Computed values

DFT-PBE run on Sr2ZrPbO6 (C2/m) finished: density = 6.464 g/cm³, mean distance to the nearest neighbour = 2.189 Å, lattice constant a = 10.21 Å, lattice constant b = 5.923 Å, lattice constant c = 5.934 Å, β of the conventional cell = 125.4 °
optB88-vdW run on ordered TiCl₁.₅I₁.₅ (Amm2) finished: largest spin moment on one atom = 0.001 μB
DFT-PBEsol run on PbLi₄Se₂I₂ (P4/mmm) finished: lowest optical phonon at the zone centre (negative if imaginary) = 11.92 cm⁻¹
DFT-PBEsol run on Ti3CN2 (C2/c) finished: volume = 9 Å³ per atom
DFT-PBE run on TiWIr3Ni3 (Pmm2) finished: formation energy = -0.4 eV per atom
DFT-PBE run on GeCTe₄ (C2) finished: lattice constant a = 12.40 Å, lattice constant b = 6.786 Å, lattice constant c = 10.88 Å, density = 4.629 g/cm³, mean distance to the nearest neighbour = 2.336 Å, β of the conventional cell = 111.1 °
DFT-HSE06 run on LiTl₂SbI₆ (Fm3̄m), in the Cs₂LiSbI₆ lattice finished: calculated smallest direct gap = 2.723 eV
GLLB-SC run on AlGa₂P₃ (I4̄m2), P = 8 GPa finished: calculated smallest direct gap = 2.715 eV
PW91 run on PbTlI₃ (Pm3̄m), P = 4 GPa finished: mean electron effective mass = 0.09 electron masses
DFT-PBE run on VTaSe₅ (I4mm), P = 1 GPa finished: density of states within about 0.2 eV of the Fermi level = 0.649 states/eV per atom
CHGNet 0.3.0 (machine-learned potential) run on NbFeO₄ (Cmmm), biaxial ε_∥ = -2%, (001) plane (remark: not the ground state) finished: energy relative to the unstrained cell = 8.039 meV/atom, mean in-plane stress, positive in tension = -5.647 GPa
HSE06@PBE run on Li2TaNbO6 (Pmm2) finished: calculated band gap = 3.8 eV